First-principles data

Calculations on CuRu5Pt2Zn2 (C2) with PET-OMAD-S (machine-learned potential) yield an elastic Debye temperature θ$_{D}$ of 376.3 K.
Calculations on the (100) surface of CaNi2Ga2 (I4/mmm) (4.1 Å film) with r2SCAN yield a surface energy σ of 1.22 J m⁻².